Computed values

Formula & System & Method & Remark & ΔG°(25 °C) [kJ/mol] \\
\hline
aqueous conversion of [Ti(C2H3O2)2(OH)3]⁻ (distorted octahedral, singlet, ligand bound by 3 carboxyl O) to [TiO(C2H3O2)2(OH)(H2O)2]⁻ (octahedral, singlet, ligand bound by 2 carboxyl O) & balanced by liquid water; ligand, in any protonation state: acetate & r²SCAN-D4/SMD//B3LYP-D4 with no outer waters & not checked against measurements & 17.8 \\
the aqueous conversion of [Ce(C3H2O4)2(OH)(H2O)2]²⁻ (distorted pentagonal bipyramidal, doublet, ligand bound by 4 carboxyl O) to [Ce(C3H2O4)2(OH)(H2O)3]²⁻ (dodecahedral, doublet, ligand bound by 4 carboxyl O) & balanced by liquid water; ligand, in any protonation state: malonate & r²SCAN-D4/SMD//B3LYP-D4 with no outer waters & not checked against measurements; Ce's f orbital was held fixed, which can move it by several kJ/mol & 8.9 \\
aqueous conversion of [GeCl(OH)(H2O)2] (seesaw, singlet) to [GeCl(OH)] (bent, singlet) & balanced by liquid water & PBE0-D3(BJ)/SMD//B3LYP-D4 with no outer waters & not checked against measurements & 1.0 \\
the aqueous conversion of [CrO2(C3H3O4)(OH)] (tetrahedral, singlet, ligand bound by 1 carboxyl O, protonated at carboxyl O) to [CrO3(C3H4O4)] (tetrahedral, singlet, ligand bound by 1 carboxyl O, protonated at carboxyl O ×2) & balanced by liquid water; ligand, in any protonation state: malonate & PBE0-D3(BJ)/SMD//B3LYP-D4 with no outer waters & not checked against measurements & 7.1 \\
aqueous conversion of [Cd(C2H7NO)(OH)(H2O)4]⁺ (octahedral, singlet, ligand bound by 1 amine N, protonated at alcohol O) to [Cd(C2H7NO)(OH)(H2O)2]⁺ (square pyramidal, singlet, ligand bound by 1 alcohol OH and 1 amine N, protonated at coordinated alcohol O) & balanced by liquid water; ligand, in any protonation state: ethanolamine & PBE0-D3(BJ)/SMD//B3LYP-D4 with no outer waters & not checked against measurements & -12.9 \\
aqueous conversion of [Sn(C3H3O4)(H2O)3]⁺ (distorted seesaw, singlet, ligand bound by 1 carboxyl O, protonated at carboxyl O) to [Sn(C3H3O4)(H2O)4]⁺ (square pyramidal, singlet, ligand bound by 1 carboxyl O, protonated at carboxyl O) & balanced by liquid water; ligand, in any protonation state: malonate & LC-ωPBE-D3(BJ)/SMD//B3LYP-D4 with no outer waters & not checked against measurements & 7.1 \\
aqueous conversion of [LaF2(OH)(H2O)4] (capped octahedral, singlet) to [LaF2(OH)(H2O)3] (octahedral, singlet) & balanced by liquid water & ωB97M-V/SMD//B3LYP-D4 with 12 explicit outer waters and a learned potential's vibrations & not checked against measurements; unsure by about 10 kJ/mol & 16.0 \\
aqueous conversion of [Fe(C2H5O7P2)(H2O)4]⁻ (octahedral, quintet, ligand bound by 2 phosphoryl O, protonated at alcohol O and phosphoryl O) to [Fe(C2H5O7P2)(H2O)5]⁻ (octahedral, quintet, ligand bound by 1 phosphoryl O, protonated at alcohol O and phosphoryl O) & balanced by liquid water; ligand, in any protonation state: 1-hydroxyethane-1,1-diphosphonate & LC-ωPBE-D3(BJ)/SMD//B3LYP-D4 with no outer waters & not checked against measurements & 14.3 \\
the aqueous conversion of [Ta(C2H2O3)(OH)4]⁻ (distorted octahedral, singlet, ligand bound by 1 alcohol O and 1 carboxyl O) to [TaO(C2H2O3)(OH)2]⁻ (square pyramidal, singlet, ligand bound by 1 alcohol O and 1 carboxyl O) & balanced by liquid water; ligand, in any protonation state: glycolate & PBE0-D3(BJ)/SMD//B3LYP-D4 with no outer waters & not checked against measurements & 3.3 \\
aqueous conversion of [TiO(H3SiO4)2(OH)2]²⁻ (distorted square pyramidal, singlet, ligand bound by 2 O, protonated at O ×6) to [Ti(H3SiO4)2(OH)4]²⁻ (octahedral, singlet, ligand bound by 2 O, protonated at O ×6) & balanced by liquid water; ligand, in any protonation state: silicate & PBE0-D3(BJ)/SMD//B3LYP-D4 with no outer waters & not checked against measurements & 12.1 \\
aqueous conversion of [Hf(H3SiO4)(OH)2(H2O)3]⁺ (distorted octahedral, singlet, ligand bound by 1 O, protonated at O ×3) to [Hf(H3SiO4)(OH)2(H2O)4]⁺ (pentagonal bipyramidal, singlet, ligand bound by 1 O, protonated at O ×3) & balanced by liquid water; ligand, in any protonation state: silicate & ωB97M-V/SMD//B3LYP-D4 with no outer waters & not checked against measurements & 18.7 \\
aqueous conversion of [As(C2H4NO2)2(OH)] (seesaw, singlet, ligand bound by 2 amine N and 1 carboxyl O) to [AsO(C2H4NO2)(C2H5NO2)] (seesaw, singlet, ligand bound by 1 amine N and 2 carboxyl O, protonated at amine N) & balanced by liquid water; ligand, in any protonation state: glycinate & ωB97M-V/SMD//B3LYP-D4 with no outer waters & not checked against measurements & -6.5 \\
the aqueous conversion of [Ce(C2H6O7P2)(H2O)6]⁺ (capped square antiprismatic, doublet, ligand bound by 1 alcohol OH and 2 phosphoryl O, protonated at coordinated alcohol O and phosphoryl O ×2) to [Ce(C2H6O7P2)(H2O)6]⁺ (square antiprismatic, doublet, ligand bound by 2 phosphoryl O, protonated at alcohol O and phosphoryl O ×2) & ligand, in any protonation state: 1-hydroxyethane-1,1-diphosphonate & ωB97M-V/SMD//B3LYP-D4 with 12 explicit outer waters and a learned potential's vibrations & not checked against measurements; unsure by about 10 kJ/mol & 17.0 \\
aqueous conversion of [Hf(C2O4)2(OH)2(H2O)]²⁻ (pentagonal bipyramidal, singlet, ligand bound by 4 carboxyl O) to [Hf(C2O4)2(OH)2(H2O)2]²⁻ (dodecahedral, singlet, ligand bound by 4 carboxyl O) & balanced by liquid water; ligand, in any protonation state: oxalate & PBE0-D3(BJ)/SMD//B3LYP-D4 with no outer waters & not checked against measurements & 31.9 \\
the aqueous conversion of [Bi(C2H3O2)(OH)(H2O)4]⁺ (pentagonal pyramidal, singlet, ligand bound by 1 carboxyl O) to [Bi(C2H3O2)(OH)(H2O)3]⁺ (pentagonal pyramidal, singlet, ligand bound by 2 carboxyl O) & balanced by liquid water; ligand, in any protonation state: acetate & ωB97M-V/SMD//B3LYP-D4 with 12 explicit outer waters and a learned potential's vibrations & not checked against measurements; unsure by about 10 kJ/mol & 5.0 \\
the aqueous conversion of [Mg(C2H3O2)(OH)(H2O)4] (octahedral, singlet, ligand bound by 1 carboxyl O) to [Mg(C2H3O2)(OH)(H2O)2] (trigonal bipyramidal, singlet, ligand bound by 2 carboxyl O) & balanced by liquid water; ligand, in any protonation state: acetate & LC-ωPBE-D3(BJ)/SMD//B3LYP-D4 with no outer waters & not checked against measurements & -2.9 \\
the aqueous conversion of [Pb(C6H6O7)(H2O)5] (distorted pentagonal pyramidal, singlet, ligand bound by 1 carboxyl O, protonated at alcohol O and carboxyl O) to [Pb(C6H6O7)(H2O)3] (square pyramidal, singlet, ligand bound by 1 alcohol OH and 1 carboxyl O, protonated at carboxyl O and coordinated alcohol O) & balanced by liquid water; ligand, in any protonation state: citrate & PBE0-D3(BJ)/SMD//B3LYP-D4 with no outer waters & not checked against measurements & -7.6 \\
aqueous conversion of [Ta(C6H6NO6)(OH)2(H2O)] (pentagonal bipyramidal, singlet, ligand bound by 1 amine N and 3 carboxyl O) to [Ta(C6H6NO6)(OH)2(H2O)2] (dodecahedral, singlet, ligand bound by 1 amine N and 3 carboxyl O) & balanced by liquid water; ligand, in any protonation state: nitrilotriacetate & ωB97M-V/SMD//B3LYP-D4 with 12 explicit outer waters and a learned potential's vibrations & not checked against measurements; unsure by about 10 kJ/mol & 16.0 \\
aqueous conversion of [Zr(C4H2O4)(OH)2(H2O)2] (octahedral, singlet, ligand bound by 2 carboxyl O) to [Zr(C4H2O4)(OH)2(H2O)5] (square antiprismatic, singlet, ligand bound by 1 carboxyl O) & balanced by liquid water; ligand, in any protonation state: maleate & ωB97M-V/SMD//B3LYP-D4 with 12 explicit outer waters and a learned potential's vibrations & not checked against measurements; unsure by about 10 kJ/mol & 20.0 \\
aqueous conversion of [Cd(C5H7O2)(OH)(H2O)2] (distorted trigonal bipyramidal, singlet, ligand bound by 2 carbonyl O) to [Cd(C5H7O2)(OH)] (trigonal planar, singlet, ligand bound by 2 carbonyl O) & balanced by liquid water; ligand, in any protonation state: acetylacetonate & PBE0-D3(BJ)/SMD//B3LYP-D4 with no outer waters & not checked against measurements & 7.9 \\
aqueous conversion of [WOF3(OH)(H2O)]⁻ (distorted octahedral, doublet) to [WOF3(OH)]⁻ (trigonal bipyramidal, doublet) & balanced by liquid water & ωB97M-V/SMD//B3LYP-D4 with no outer waters & not checked against measurements & 4.7 \\
aqueous conversion of [Mg(C6H5O2)(H2O)4]⁺ (octahedral, singlet, ligand bound by 1 phenolic O and 1 phenolic OH, protonated at coordinated phenolic O) to [Mg(C6H5O2)(H2O)5]⁺ (octahedral, singlet, ligand bound by 1 phenolic O, protonated at phenolic O) & balanced by liquid water; ligand, in any protonation state: catecholate & LC-ωPBE-D3(BJ)/SMD//B3LYP-D4 with no outer waters & not checked against measurements & 12.1 \\
aqueous conversion of [FeI(H2O)5]⁺ (octahedral, quintet) to [FeI(H2O)4]⁺ (trigonal bipyramidal, quintet) & balanced by liquid water & ωB97M-V/SMD//B3LYP-D4 with no outer waters & not checked against measurements & 10.0 \\
the aqueous conversion of [Zn(C2H2N3)(C2H3N3)(H2O)4]⁺ (octahedral, singlet, ligand bound by 2 ring N, protonated at ring N) to [Zn(C2H3N3)2(OH)(H2O)]⁺ (tetrahedral, singlet, ligand bound by 2 ring N, protonated at ring N ×2) & balanced by liquid water; ligand, in any protonation state: 1,2,4-triazole & PBE0-D3(BJ)/SMD//B3LYP-D4 with no outer waters & not checked against measurements & -8.4 \\
aqueous conversion of [VOF(OH)2(H2O)]⁻ (square pyramidal, doublet) to [VOF(OH)2(H2O)]⁻ (trigonal bipyramidal, doublet) & - & ωB97M-V/SMD//B3LYP-D4 with 12 explicit outer waters and a learned potential's vibrations & not checked against measurements; unsure by about 10 kJ/mol & 8.0 \\
the aqueous conversion of [AsO(C2O4)(OH)]²⁻ (distorted seesaw, singlet, ligand bound by 2 carboxyl O) to [AsO(C2O4)(OH)]²⁻ (trigonal pyramidal, singlet, ligand bound by 1 carboxyl O) & ligand, in any protonation state: oxalate & r²SCAN-D4/SMD//B3LYP-D4 with no outer waters & not checked against measurements & 2.8 \\
aqueous conversion of [RuO(C3H2O4)(H2O)3] (octahedral, triplet, ligand bound by 2 carboxyl O) to [Ru(C3H2O4)(OH)2(H2O)2] (octahedral, singlet, ligand bound by 2 carboxyl O) & balanced by liquid water; ligand, in any protonation state: malonate & r²SCAN-D4/SMD//B3LYP-D4 with no outer waters & not checked against measurements & 23.8 \\
aqueous conversion of [Cr(NO3)(OH)(H2O)4]⁺ (octahedral, quartet, ligand bound by 1 O) to [Cr(NO3)(OH)(H2O)3]⁺ (octahedral, quartet, ligand bound by 2 O) & balanced by liquid water; ligand, in any protonation state: nitrate & ωB97M-V/SMD//B3LYP-D4 with no outer waters & not checked against measurements; a structure keeps a stray imaginary mode & 15.2 \\
the aqueous conversion of [Y(C2O4)(OH)(H2O)5] (dodecahedral, singlet, ligand bound by 2 carboxyl O) to [Y(C2O4)(OH)(H2O)4] (pentagonal bipyramidal, singlet, ligand bound by 2 carboxyl O) & balanced by liquid water; ligand, in any protonation state: oxalate & ωB97M-V/SMD//B3LYP-D4 with no outer waters & not checked against measurements & -7.9 \\
aqueous conversion of [Ba(C6H4O2)(H2O)6] (distorted dodecahedral, singlet, ligand bound by 2 phenolic O) to [Ba(C6H4O2)(H2O)5] (capped trigonal prismatic, singlet, ligand bound by 2 phenolic O) & balanced by liquid water; ligand, in any protonation state: catecholate & LC-ωPBE-D3(BJ)/SMD//B3LYP-D4 with no outer waters & not checked against measurements & -6.7 \\
the aqueous conversion of [Hg(C2HO4)(H2O)5]⁺ (octahedral, singlet, ligand bound by 1 carboxyl O, protonated at carboxyl O) to [Hg(C2HO4)(H2O)4]⁺ (trigonal bipyramidal, singlet, ligand bound by 1 carboxyl O, protonated at carboxyl O) & balanced by liquid water; ligand, in any protonation state: oxalate & r²SCAN-D4/SMD//B3LYP-D4 with no outer waters & not checked against measurements & 13.0 \\
aqueous conversion of [HfF4(H2O)4] (dodecahedral, singlet) to [HfF4(H2O)3] (capped trigonal prismatic, singlet) & balanced by liquid water & ωB97M-V/SMD//B3LYP-D4 with no outer waters & not checked against measurements & -11.1 \\